Task: estimate the PBE result for In3W (Fm-3m, No. 225).
Answer: energy of formation 0.93 eV per atom

Q: What does AM05 give for GeC7 (P-43m, No. 215)?
A: The energy of formation is 0.73 eV per atom.

Q: What does LAK give for MgZnSe2 (R3m) (remark: doubtful: it includes the strain energy of another functional's geometry)?
A: The energy of formation is -1.16 eV per atom.

Task: estimate the revPBE+D3(BJ) result for In2Al3P3As2 (R3m) (remark: doubtful: it includes the strain energy of another functional's geometry).
Answer: energy of formation -0.31 eV per atom

Q: What does LDA give for a 2D sheet of TaS2 (R-3m, No. 166) (1L nanosheet) (remark: doubtful: it includes the strain energy of another functional's geometry)?
A: The energy of formation is -1.15 eV per atom.

Q: What does SevenNet-0+D3(BJ) (machine-learned potential) give for Ge2CO2 (I-4m2, No. 119)?
A: The energy of formation is -0.67 eV per atom.

Task: estimate the LAK result for Al5InP4As2 (Cm) (remark: doubtful: it includes the strain energy of another functional's geometry).
Answer: energy of formation -0.62 eV per atom

Q: What does PBEsol give for NaLi7HfO6 (P1)?
A: The energy of formation is -2.21 eV per atom.